DFT results

formula  space group  experiment  method  result
Sn6Ge  C2/c  -  r²SCAN  D_calc 5.57 g/cm3; energy above the convex hull of competing phases 18 meV per atom; cohesive energy 3.33 eV atom⁻¹; density of states at the Fermi level 0.01 per eV per atom
Li₃Mn₈O₁₆  Pm  -  r²SCAN+U  D_calc 4.27 g/cm3; energy above the convex hull of competing phases 31 meV per atom
WO3(N2O4)  Imm2  -  r²SCAN+rVV10  D_calc 3.84 g/cm3; energy above the convex hull of competing phases 151 meV per atom; cohesive energy 4.71 eV atom⁻¹
Sr3Y2P4  C2/m  -  r²SCAN  D_calc 3.73 g/cm3; energy above the convex hull of competing phases 55 meV per atom; cohesive energy 4.50 eV atom⁻¹
ZrN (zirconium nitride)  P6₃/mmc  ZrN (NaCl type, Fm-3m): cohesive energy = 7.25 eV per atom; ZrN (cubic, Fm-3m): density = 7.3 g/cm³ (293 K)  r²SCAN  D_calc 7.23 g/cm3; cohesive energy 7.19 eV atom⁻¹; density of states at the Fermi level 0.10 per eV per atom
CaC₂ (calcium carbide)  C2/m  CaC2 (I4/mmm): density = 2.22 g/cm³ (specific gravity)  r²SCAN  D_calc 2.44 g/cm3; energy above the convex hull of competing phases 95 meV per atom; cohesive energy 5.91 eV atom⁻¹
Ti₄Te₅  P6₃/mmc  -  r²SCAN+rVV10  D_calc 6.50 g/cm3; energy above the convex hull of competing phases 89 meV per atom; cohesive energy 4.35 eV atom⁻¹; density of states at the Fermi level 0.36 per eV per atom
Ag₂ZnI₄ (silver tetraiodozincate)  I4̄  -  r²SCAN  D_calc 5.21 g/cm3; energy above the convex hull of competing phases -1 meV per atom; cohesive energy 2.23 eV atom⁻¹
NiIn₃O₆  P3̄1m  -  r²SCAN+U  D_calc 6.31 g/cm3; energy above the convex hull of competing phases 156 meV per atom
CrRhSn2  R-3m  -  r²SCAN  D_calc 8.49 g/cm3; energy above the convex hull of competing phases 34 meV per atom; cohesive energy 4.13 eV atom⁻¹; density of states at the Fermi level 0.29 per eV per atom
Li₃AlN₂ (lithium aluminum nitride)  Ia3̄  density = 2.33 g/cm³ (cubic, experimental)  r²SCAN  D_calc 2.41 g/cm3; energy above the convex hull of competing phases -154 meV per atom; cohesive energy 3.98 eV atom⁻¹
Cu₂CrO₅  C2/m  -  r²SCAN+U  D_calc 4.30 g/cm3; energy above the convex hull of competing phases 8 meV per atom
Al₂S₃ (aluminum sulfide)  Pnma  Al2S3 (P61): cohesive energy = 4.59 eV per atom (heats of formation); Al2S3 (wurtzite): density = 2550 kg/m³  r²SCAN  D_calc 2.41 g/cm3; energy above the convex hull of competing phases -77 meV per atom; cohesive energy 4.46 eV atom⁻¹
Mg₂Sc₂O₅  P3̄  -  r²SCAN  D_calc 3.72 g/cm3; energy above the convex hull of competing phases 67 meV per atom; cohesive energy 6.25 eV atom⁻¹
MnGaSi  P4/mmm  -  r²SCAN  D_calc 6.08 g/cm3; energy above the convex hull of competing phases 74 meV per atom; cohesive energy 3.73 eV atom⁻¹; density of states at the Fermi level 0.35 per eV per atom
Ga₂IrO₆  P2₁2₁2  -  r²SCAN  D_calc 7.75 g/cm3; cohesive energy 4.69 eV atom⁻¹
GaSnO₂  C2/m  -  r²SCAN+rVV10  D_calc 6.14 g/cm3; energy above the convex hull of competing phases 52 meV per atom; cohesive energy 4.71 eV atom⁻¹; density of states at the Fermi level 0.09 per eV per atom
Zn₂Sn₂As₃P  Fmm2  -  r²SCAN+rVV10  D_calc 5.34 g/cm3; energy above the convex hull of competing phases 5 meV per atom; cohesive energy 3.13 eV atom⁻¹
elpasolite Cs₂NaEuF₆  -  -  r²SCAN+rVV10  D_calc 5.02 g/cm3; energy above the convex hull of competing phases -30 meV per atom; cohesive energy 4.48 eV atom⁻¹
MgMn₂MoO₆  P1̄  -  r²SCAN+U  D_calc 4.72 g/cm3; energy above the convex hull of competing phases 64 meV per atom
Rb2SrBeH6  Pmc21  -  r²SCAN  D_calc 2.61 g/cm3; energy above the convex hull of competing phases 72 meV per atom; cohesive energy 2.50 eV atom⁻¹
CsGaPo₂  C2/c  -  r²SCAN+rVV10  D_calc 6.15 g/cm3; cohesive energy 2.86 eV atom⁻¹
ZnMoF₅  I4̄  -  r²SCAN+U  D_calc 4.29 g/cm3
YPtCu₄  F4̄3m  -  r²SCAN  D_calc 10.45 g/cm3; cohesive energy 4.64 eV atom⁻¹; density of states at the Fermi level 0.67 per eV per atom